Task: estimate the r²SCAN result for the HfTaB₂ (110) surface in P4/mmm, No. 123 (7.0 Å film).
Answer: E_vac − EF 5.05 eV

Q: What does r²SCAN give for the ZrPtSi₂ (100) surface in Pmn2₁, No. 31 (6.1 Å film)?
A: The E_vac − EF is 4.31 eV.